Simulation summary

When a Se substitutional on O in anti-ThCr2Si2-type La2BiO2 (1 in 10) is calculated with AM05, the density of states N(E) averaged over approximately E_F ± 0.4 eV is 0.200 states/eV per atom.

We ran r2SCAN+D3(BJ)-ATM+SOC on an As substitutional on Ge (site 1 of 3) in tetragonal Ba2Mg3AlGe4 (space group P-4m2) (25% As) and found that its density of states N(E) averaged over approximately E_F ± 0.4 eV is 0.204 states/eV per atom.

We ran HSE06 hybrid DFT on a neutral N vacancy in MgCoNi2N (space group P4/mmm) (30-atom cell) and found that its density of states N(E) averaged over approximately E_F ± 0.4 eV is 0.186 states/eV per atom, its spin polarisation in the vicinity of the Fermi level is -21.53 %, its M_tot per cell is 11.37 μB and its highest spin magnetic moment among all atomic sites is 1.861 μB.

When orthorhombic Cu2CdGeSe2Te2 (space group Fmm2) is calculated with DFT-LDA, the density of states N(E) averaged over approximately E_F ± 0.4 eV is 0.138 states/eV per atom.

We ran HSE06 hybrid DFT on tetragonal ScNbAs (space group P4/nmm) and found that its density of states N(E) averaged over approximately E_F ± 0.4 eV is 0.431 states/eV per atom.

When W substituting for Nb in Nb2Ru6B (space group Fm-3m) (1 in 8) is calculated with DFT (PBEsol) (remark: doubtful: the average over energy may be far from the value at the Fermi level itself, and can even change the other way), the density of states N(E) averaged over approximately E_F ± 0.4 eV is 0.685 states/eV per atom.

We ran r2SCAN meta-GGA on a neutral Ti vacancy (12-fold site) in Ti3B2 (space group P4/mbm) (30-atom cell) and found that its density of states N(E) averaged over approximately E_F ± 0.4 eV is 0.818 states/eV per atom.

When orthorhombic TiIrP (space group Pnma) is calculated with HSEsol, the density of states N(E) averaged over approximately E_F ± 0.4 eV is 0.194 states/eV per atom.

When In substituting for Ge (site 2 of 2) in Zn3Ga2Ge3N8 (space group Cmm2) (1 in 6) is calculated with r2SCAN meta-GGA, the density of states N(E) averaged over approximately E_F ± 0.4 eV is 0.131 states/eV per atom.

We ran vdW-DF3-opt2 on a N substitutional on O (site 1 of 4) in orthorhombic HfW2TiO8 (space group Imm2) (12.5% N) and found that its density of states N(E) averaged over approximately E_F ± 0.4 eV is 0.549 states/eV per atom.

We ran DFT-LDA on a neutral C interstitial in RuCoAl2 (space group Pmm2) (24-atom cell) and found that its density of states N(E) averaged over approximately E_F ± 0.4 eV is 0.457 states/eV per atom.

When a neutral Ni vacancy in tetragonal Mg2NiAg (space group P4/mmm) (32-atom cell) is calculated with HSE06 hybrid DFT, the density of states N(E) averaged over approximately E_F ± 0.4 eV is 0.317 states/eV per atom.

We ran HSE06 hybrid DFT on a Zr substitutional on Nb (15-fold site) in monoclinic Nb5AlSn2 (space group C2/c) (1 in 20) (remark: doubtful: the cells may differ in a second way, such as a distortion that only some of them made, so their differences needn't come from the stated change) and found that its density of states N(E) averaged over approximately E_F ± 0.4 eV is 0.445 states/eV per atom.

When a neutral La vacancy in hexagonal La2AsSb (space group P63/mmc) (32-atom cell) is calculated with rev-vdW-DF2, the density of states N(E) averaged over approximately E_F ± 0.4 eV is 0.435 states/eV per atom.

We ran r2SCAN+SOC on a neutral Al-on-Ti antisite in TiPd4Al3 (space group R-3m) (32-atom cell) and found that its density of states N(E) averaged over approximately E_F ± 0.4 eV is 0.461 states/eV per atom.

We ran DFT (PBEsol) on a Lu substitutional on Sc (site 2 of 2) in orthorhombic Sc3S4 (space group Cmmm) (1 in 12) and found that its density of states N(E) averaged over approximately E_F ± 0.4 eV is 0.269 states/eV per atom.